{"compound": "P on Si's site with added H near the interface of Si3N4 on Si(001)", "system": "1.2 Å into the Si from interface 1", "method": "HSE06", "remark": "one site in one model; not checked against measurements", "binding energy Eb (> 0 if bound) with respect to the H interstitial 8.5 Å deep in Si, for EF at the Si VBM [eV]": 0.58, "binding energy relative to interstitial H at a depth of 8.5 Å in the Si (positive if bound) with the Fermi level at Si midgap [eV]": 1.21, "Eb (relative to H_i at 8.5 Å depth in Si, EF = EC of Si, positive if bound) [eV]": 1.80}